Computed values

Crystal & Space group & Functional & Shear modulus μ [GPa] & Young's modulus [GPa] & Poisson coefficient & ρ [g/cm³] & Bulk modulus [GPa] & Elastic anisotropy (universal index) \\
\hline
MgSnP14 & Pnma & r²SCAN & 15.2 & 38.0 & 0.25 & 2.66 & 18.1 & 5.5 \\
triclinic PbCoHBP2O9 & P-1, triclinic & r2SCAN+U & 37.4 & 95.3 & 0.27 & 4.73 & 68.8 & 0.56 \\
rhombohedral Sc3NiZn8 & R3m, rhombohedral & r²SCAN & 52.6 & 133 & 0.26 & 6.37 & 94.1 & 0.10 \\
BaRh3Ga2 & P6/mmm & r²SCAN & 61.6 & 159 & 0.29 & 8.85 & 125 & 0.18 \\
tetragonal Sr4BiAsO & I4mm, tetragonal & r2SCAN+rVV10 & 30.4 & 74.3 & 0.22 & 5.23 & 44.4 & 0.07 \\
triclinic BiRuO5 & P1, triclinic & r2SCAN+rVV10 & 13.5 & 34.8 & 0.29 & 5.87 & 18.4 & 3.8 \\
tetragonal La2YAs2 & P4/mbm, tetragonal & r2SCAN+rVV10 & 38.9 & 98.5 & 0.26 & 6.33 & 69.8 & 0.14 \\
monoclinic AuPS2 & Cm, monoclinic & r2SCAN+rVV10 & 21.2 & 53.2 & 0.26 & 5.60 & 28.7 & 3.5 \\